Simulation summary

Task: estimate the PW91 result for fluorite-type silicon dioxide.
Answer: relative total energy (P41212 phase taken as zero) 1308 meV atom⁻¹